Simulation summary

[PET-OMat-S+D3(BJ) (machine-learned potential)] ordered MoS₀.₂₅SeTe₀.₇₅ (space group P3m1), +3% (0001) biaxial strain: min. optical phonon freq. at Γ (imag. as negative) = 17.08 cm-1